Computed values

Pd3Au2Ga2 (space group C2/m); HSE06; ΔH_f -0.51 eV/atom
orthorhombic SrCaTiO₄ (space group Cmcm, #63); MACE-MPA-0 (machine-learned potential); atomic volume 13.4 Å3/atom
SrLa2ZrO6 (space group R-3); PBEsol; effective mass of electrons 0.54 mₑ
monoclinic ordered BaGeAs₀.₅P₁.₅ (space group C2, #5), under uniaxial strain of -1.6% in the [001] direction; PET-OMat-S (machine-learned potential); strain energy per atom 1.532 meV per atom; uniaxial tensile stress (negative in compression) -1.121 GPa
orthorhombic Hf₂TaVSi₄ (space group Pmm2, #25); MACE-MPA-0 (machine-learned potential); ΔH_f -0.32 eV/atom
VRuCoSi3 (space group Pmm2); vdW-DF-cx (remark: doubtful: it includes the strain energy of another functional's geometry); ΔH_f -0.38 eV/atom
orthorhombic Sc₂AuAg (space group Pmma, #51); PET-OMAD-S (machine-learned potential); ΔH_f -0.46 eV/atom
orthorhombic ordered CsCaAs₀.₂₅P₀.₂₅Sb₀.₅ (space group Ama2, #40); PET-OMat-S+D3(BJ) (machine-learned potential); polycrystalline transverse sound velocity 1.612 km s⁻¹; Debye temperature derived from elastic moduli 158.5 K
trigonal MgAl₂SnO₆ (space group P3̄m1, #164); TM; strong-absorption onset (α = 10 μm⁻¹) 4.852 eV; reflectivity at 589 nm 9.658 %; 589 nm refractive index 1.893; 589 nm extinction coefficient 0.109; 193 nm refractive index 2.067; 193 nm extinction coefficient 0.326
tetragonal Ta₇Ru (space group I4/mmm, #139); RPA@r2SCAN; ΔH_f -0.13 eV/atom
orthorhombic CdSn₃Zn₂O₆ (space group Cmm2, #35); r2SCAN+D3(BJ); density of electronic states g(E) within roughly 0.4 eV on either side of the Fermi level 0.112 states/eV per atom
trigonal Pt₂In₃ (space group P3̄m1, #164), under uniaxial strain of -4.5% in the [0001] direction; PET-OMAD-S (machine-learned potential); atomic volume 19.5 Å3/atom
rhombohedral Mn₆Co₇ (space group R3̄m, #166), external pressure of 4 GPa; r2SCAN; net magnetic moment μ 2.30 μB per atom
Ca6AlGaO2 (space group Fm-3m); PET-OMat-S (machine-learned potential); atomic volume 22.5 Å3/atom
triclinic C₁₂H₄F₄At₂O₂ (space group P1̄, #2); PET-MAD-S 1.6+D3(BJ) (machine-learned potential); atomic volume 13.9 Å3/atom
monoclinic WTi₃S₇Te (space group Pm, #6); HSE06 (remark: doubtful: it includes the strain energy of another functional's geometry); ΔH_f -1.06 eV/atom